DFT results

amorphous SiO2 with 4.1 OH per 100 Å² of surface, reaction O-[C3H9Si]* + Si2Cl6 → O-Si(SiCl3)Cl2* + [C3H9Si]Cl at a full inhibitor layer of (dimethylamino)trimethylsilane (bound by SiMe3(NMe2) + H* → SiC3H9* + C2H7N; 2.8 per nm²), less one molecule per cell,, supercell area 1.45 nm², p_gas = 10 Pa | transition-state theory on rev-vdW-DF2//r2SCAN+rVV10 (remark: not checked against measurements; a higher saddle may lie on the way; one patch of a glass that a learned potential made; the slab has a lower form; with estimated vibrations) | log10 of the net turnover frequency in s⁻¹ at 250 °C, neglecting competing reactions: -20.3 | log10 of the net turnover frequency in s⁻¹ at 400 °C, neglecting competing reactions: -16.1 | log10 of the net turnover frequency in s⁻¹ at 550 °C, neglecting competing reactions: -13.4